[r2SCAN+rVV10 on rev-vdW-DF2 geometries] clean copper (110) surface, ordered monolayer of the phosphonic acid C12H27O3P (R-PO(OH)2 → RPO3H* + ½ H2, R = dodecyl) (remark: this kind of calculation missed its lab check): molecular areal density of lowest energy per molecule (candidates 3.19, 3.72 and 4.46) = 4.46 molecules/nm²
[r2SCAN+rVV10 on rev-vdW-DF2 geometries] uncoated rutile-phase TiO2(110), ordered monolayer of the amine C12H27N (R-NH2 → RNH2*, R = dodecyl) (remark: this kind of calculation missed its lab check; sensitive to the slab's thickness; at one density or more, not every molecule is bonded to the surface): molecular areal density of lowest energy per molecule (candidates 2.61, 3.49 and 5.23) = 2.61 molecules/nm²
[rev-vdW-DF2] clean AlN(10-10), ordered monolayer of the phosphonic acid C6H6F9O3P (R-PO(OH)2 → RPO3H* + H*, R = 1H,1H,2H,2H-perfluorohexyl, H* on a surface anion) (remark: this kind of calculation missed its lab check; at one density or more, protons moved, so the layer isn't quite the equation's product): molecular areal density of lowest energy per molecule (candidates 2.16, 2.59 and 3.24) = 2.16 molecules/nm²
[rev-vdW-DF2] pristine (0001) face of the α polymorph of Al2O3, ordered monolayer of the phosphonic acid C11H26NO3P (R-PO(OH)2 → RPO3H* + H*, R = 11-aminoundecyl, H* on a surface anion) (remark: this kind of calculation missed its lab check; at one density or more, protons moved, so the layer isn't quite the equation's product; at one density or more, includes a rearrangement of the surface): molecular areal density of lowest energy per molecule (candidates 2.56, 3.41 and 5.11) = 2.56 molecules/nm²
[r2SCAN+rVV10 on rev-vdW-DF2 geometries] clean NiAl(110), ordered monolayer of the alkyne C8H6 (R-C≡CH → RCC* + ½ H2, R = phenyl) (remark: this kind of calculation missed its lab check): coverage Γ with the lowest energy per adsorbed molecule (3.46 or 4.33) = 3.46 molecules/nm²
[optB88-vdW on rev-vdW-DF2 geometries] pristine (010) surface of β-Ga2O3, ordered monolayer of the amine C6H7N (R-NH2 → RNH2*, R = phenyl) (remark: this kind of calculation missed its lab check): molecular areal density of lowest energy per molecule (candidates 1.46, 2.91 and 4.37) = 1.46 molecules/nm²
[rev-vdW-DF2] clean tungsten (110) surface, ordered monolayer of C6H6O (R-OH → RO* + ½ H2, R = phenyl) (remark: this kind of calculation missed its lab check; at one density or more, a ring has leant over, and binds through its carbons): molecular areal density of lowest energy per molecule (candidates 3.54, 4.04 and 4.72) = 4.04 molecules/nm²